First-principles data

At the DD-PBE0 on HSE06 geometries level, B on Mg's site next to N on O's site in MgO (space group Fm-3m) (charge -1, spin 1/2, about Cs symmetry, nucleus: Mg with 5 O at 2.02 to 2.15 Å, 1 N at 2.09 Å and 1 B at 2.38 Å, 2.38 Å from the atom with the most spin) (remark: this charge is never the stable one; the isotropic part lacks core polarization) shows a ²⁵Mg Fermi contact term a_iso of -5.16 MHz and an axial component b of the ²⁵Mg hyperfine tensor (A∥ = A_iso + 2b) of -0.15 MHz.